DFT results

Task: estimate the LDA result for tetragonal MgAl2S4 [P-42m, no. 111].
Answer: direction-averaged optical dielectric constant 4.794, long-wavelength index of refraction (isotropic average) 2.189 and optical birefringence (extraordinary minus ordinary) -0.076

Q: What does PBEsol give for orthorhombic Cs2AgSb [Cmcm, no. 63] (remark: doubtful)?
A: The direction-averaged optical dielectric constant is 7.187 and the long-wavelength index of refraction (isotropic average) is 2.681.

Task: estimate the r²SCAN+D3(BJ) result for monoclinic BaSr4N2S2 [C2/m, no. 12] (remark: doubtful).
Answer: direction-averaged optical dielectric constant 5.324 and long-wavelength index of refraction (isotropic average) 2.308

Q: What does r2SCAN give for rutile TiO2 [P42/mnm]?
A: The direction-averaged optical dielectric constant is 6.994, the long-wavelength index of refraction (isotropic average) is 2.645 and the optical birefringence (extraordinary minus ordinary) is 0.229.
In experiments on it, the electronic permittivity is 7.37 (rutile, weighted mean over directions), the refractive index is 2.8 (rutile, powder, filler pigment) and the size of the birefringence is 0.287 (rutile, at 589 nm).

Q: What does r2SCAN give for tetragonal Na2Li2Cl3Br [P4/mmm, no. 123]?
A: The direction-averaged optical dielectric constant is 2.664, the long-wavelength index of refraction (isotropic average) is 1.632 and the optical birefringence (extraordinary minus ordinary) is 0.000.

Task: estimate the PBEsol result for orthorhombic Sr2Y2AgAuSe2Te4 [Amm2, no. 38] (remark: doubtful).
Answer: direction-averaged optical dielectric constant 10.05 and long-wavelength index of refraction (isotropic average) 3.170

Task: estimate the PBEsol result for rhombohedral Mg3Zn2Se2Te3 [R3m, no. 160] (ε_biax = +3% in the (10-10) plane, all other strains zero) (remark: doubtful).
Answer: direction-averaged optical dielectric constant 6.689 and long-wavelength index of refraction (isotropic average) 2.586